Computed values

[TPSS] ZnS [R3m], Sb substituting for S (site 1 of 3), 1 in 12 (remark: doubtful: the moment doesn't fit the electron count, so bands are partly filled on this k-mesh): calculated largest E_g near the Fermi energy = 1.179 eV, calculated energy gap between occupied and unoccupied states = 0.000 eV; vs experimental value: undoped ZnS (phase not stated): band gap 3.8 eV (298 K)